r2SCAN run on amorphous oxide of In and Zn in the atomic ratio 2:1, In atom (bonded to 5 O and 1 H; to 5 O without the defect; 2.22 Å from the defect) at interstitial H (charge -1; as H on metal; nearest metals In at 1.9 Å, In at 2.0 Å, In at 2.2 Å, In at 3.0 Å and Zn at 3.3 Å) (remark: such values missed their lab check, which had only other elements; a learned potential made the glass; usually not the lowest form at this charge; includes a lasting rearrangement of the glass) finished: C_Q(¹¹⁵In) = 160 MHz, quadrupolar asymmetry parameter ηQ = 0.43
HSE06 on r2SCAN geometries run on amorphous In-Ga-Zn oxide (In:Ga:Zn = 3:2:1), In atom (bonded to 5 O; 2.69 Å from the defect) at interstitial H (charge -1; as a hydroxyl; nearest metals In at 2.6 Å, Zn at 2.6 Å, In at 2.7 Å, Ga at 2.8 Å and Ga at 3.0 Å) (remark: such values missed their lab check, which had only other elements; a learned potential made the glass; it may ionize in a larger cell; metals trap two of the electrons, and in HSE06 such forms are almost never as stable as charge +1) finished: C_Q(¹¹⁵In) = 145 MHz
LAK on r2SCAN geometries run on amorphous oxide of In and Ga in the atomic ratio 1:5, In atom (bonded to 6 O at 2.08 to 2.36 Å), defect-free, quenched sample 4 (remark: such values missed their lab check, which had only other elements; a learned potential made the glass) finished: C_Q(¹¹⁵In) = -138 MHz
HSE06 on r2SCAN geometries run on amorphous In-Ga oxide (In:Ga = 3:1), In atom (bonded to 5 O; to 6 O without the defect; 2.38 Å from the defect) at an O vacancy holding two H (charge +2; as one H on metal and a hydroxyl; the missing O was bonded to 3 In and 1 Ga; nearest metals Ga at 2.0 Å, In at 2.1 Å, In at 2.2 Å, In at 2.4 Å and In at 3.6 Å) (remark: such values missed their lab check, which had only other elements; a learned potential made the glass) finished: C_Q(¹¹⁵In) = -110 MHz
HSE06 on r2SCAN geometries run on amorphous oxide of In and Ga in the atomic ratio 2:1, In atom (with a share of the trapped electrons; neighbours O at 2.18, 2.18, 2.18 and 2.21 Å; nearest metal In at 2.82 Å; 1.88 Å from the defect) at an O vacancy with one H 2.6 Å away (charge -1; as H on metal; the missing O was bonded to 2 In and 1 Ga; the metals nearest to the vacant site are In at 1.4 Å, In at 1.9 Å, Ga at 2.2 Å, In at 3.4 Å and In at 3.4 Å) (remark: such values missed their lab check, which had only other elements; a learned potential made the glass; metals trap two of the electrons, and in HSE06 such forms are almost never as stable as charge +1) finished: C_Q(¹¹⁵In) = 294 MHz, quadrupolar asymmetry parameter ηQ = 0.73
r2SCAN with semicore states run on amorphous oxide of In and Zn in the atomic ratio 5:1, In atom (bonded to 5 O at 2.08 to 2.22 Å) (the lower in coupling of 2 such), defect-free, quenched sample 5 (remark: such values missed their lab check, which had only other elements; a learned potential made the glass) finished: C_Q(¹¹⁵In) = 268 MHz
r2SCAN run on amorphous InGaZnO_x (In/Ga/Zn molar ratio 10/1/1), In atom (bonded to 6 O; 3.90 Å from the defect) at an O vacancy (charge 0; the missing O was bonded to 2 In and 1 Ga; nearest metals Ga at 1.5 Å, In at 1.6 Å, In at 2.3 Å, In at 3.2 Å and In at 3.5 Å) (remark: such values missed their lab check, which had only other elements; a learned potential made the glass) finished: C_Q(¹¹⁵In) = -169 MHz, quadrupolar asymmetry parameter ηQ = 0.86
r2SCAN run on amorphous-phase In₂O₃, In atom (bonded to 5 O; to 6 O without the defect; 2.33 Å from the defect) at an O vacancy (charge 0; the missing O was bonded to 3 In; nearest metals In at 1.9 Å, In at 2.0 Å, In at 2.3 Å, In at 2.5 Å and In at 3.4 Å) (remark: such values missed their lab check, which had only other elements; a learned potential made the glass; it may ionize in a larger cell; includes a lasting rearrangement of the glass; the sign means little, as η is near 1) finished: C_Q(¹¹⁵In) = 205 MHz, quadrupolar asymmetry parameter ηQ = 0.96